crystal; functional; remark; adsorption energy from the free atom (negative if bound) [eV]
a single Os adatom on monolayer WSe2; r2SCAN+rVV10; "this method missed its lab check on metal adatoms; the adatom is metastable, as it's lower once it enters or rearranges the surface"; -2.104
a single Mn adatom on Ru(0001) under 1.5% of biaxial tension; RPBE; the same calculation in r2SCAN+rVV10 missed its lab check on metal adatoms; -3.097
single tantalum adatom on aluminum (111) subjected to 1.5% in-plane biaxial compression; r2SCAN+rVV10; this method missed its lab check on metal adatoms; -4.343
atomic Pb on single-layer graphene (isolated adatom); PBEsol; the same calculation in r2SCAN+rVV10 missed its lab check on metal adatoms; -0.425
N_1 on Pt(100); PBEsol; not checked against measurements; -5.266
atomic Sn on a single ZrS2 sheet (1T polytype, isolated adatom); rev-vdW-DF2; the same calculation in r2SCAN+rVV10 missed its lab check on metal adatoms; -2.770
one W adatom on strained Mo(110) (εxx = εyy = +1.5%); RPBE; the same calculation in r2SCAN+rVV10 missed its lab check on metal adatoms; -6.122
one W adatom on strained Ti(0001) (εxx = εyy = +1.5%); r2SCAN+rVV10; "this method missed its lab check on metal adatoms; functionals disagree on its spin"; -5.421
single W_ad on Si(111) with all top-layer Si atoms singly F-terminated; PBEsol; "the same calculation in r2SCAN+rVV10 missed its lab check on metal adatoms; the adatom is metastable, as it's lower once it enters or rearranges the surface; an idealized termination"; -4.679
a single Na adatom on TiN(111), with a full layer of NH in the places of the next N; rev-vdW-DF2; "the same calculation in r2SCAN+rVV10 missed its lab check on metal adatoms; an idealized termination"; -1.169
Al_1 on Rh(100); RPBE; the same calculation in r2SCAN+rVV10 missed its lab check on metal adatoms; -4.635
single cobalt adatom on copper (111) subjected to 3% in-plane biaxial compression; PBEsol; the same calculation in r2SCAN+rVV10 missed its lab check on metal adatoms; -3.294
P_1 on Ag(111); RPBE; not checked against measurements; -2.433
single Ru adatom on a bare TiO2 anatase (101) slab; HSE06+D3(BJ)//r2SCAN+rVV10; "the same calculation in r2SCAN+rVV10 missed its lab check on metal adatoms; it lies within the top layers, so is no ordinary adatom"; -2.511
single Zr adatom on bare CoSi2(111), ending in a Si-Co-Si trilayer; r2SCAN+rVV10; this method missed its lab check on metal adatoms; -7.626
single Mg adatom on uncoated InAs(110); r2SCAN+rVV10; "this method missed its lab check on metal adatoms; the adatom is metastable, as it's lower once it enters or rearranges the surface"; -1.674
B_1 on Pd(111); r2SCAN+rVV10; "not checked against measurements; the slab's magnetism may be an artefact"; -6.598
single H adatom on uncoated RuAl(110); RPBE; not checked against measurements; -2.813
a single Si adatom on bare RuO2(110); r2SCAN+rVV10; "not checked against measurements; the slab's magnetism may be an artefact"; -5.720
single Hf adatom, θ-TaN(0001) with full NH coverage in place of the next N; r2SCAN+rVV10; "this method missed its lab check on metal adatoms; it has partly or wholly broken a bond of the surface; the program warned about an electronic state; the slab's magnetism may be an artefact; an idealized termination"; -8.181
one Ag adatom on strained Ir(111) (εxx = εyy = +1.5%); RPBE; the same calculation in r2SCAN+rVV10 missed its lab check on metal adatoms; -2.094
atomic Ni on a single SnS2 sheet (1T polytype, isolated adatom); HSE06+D3(BJ)//r2SCAN+rVV10; the same calculation in r2SCAN+rVV10 missed its lab check on metal adatoms; -3.397
a single P adatom on monolayer WS2; rev-vdW-DF2; not checked against measurements; -0.724
single Co adatom on monolayer h-BN under 3% of biaxial tension; PBEsol; "the same calculation in r2SCAN+rVV10 missed its lab check on metal adatoms; a closer site of lower spin may have been missed"; -1.053